DFT results

ωB97X-D3(BJ) predicts that gaseous SbCl2(NEt2)⁺ (doublet, cation of: dichloro(diethylamido)antimony) (remark: the ion is at best metastable) has a Hirshfeld charge on Sb of 0.63 e, a least positive Hirshfeld partial charge among the chlorine atoms of -0.09 e, a highest Hirshfeld charge on any Cl atom of -0.07 e, a diethylamido (NEt2) Hirshfeld group charge of 0.53 e, a Hirshfeld spin population on the Sb atom of 0.01 and a minimum Hirshfeld spin population on any Cl atom of 0.00.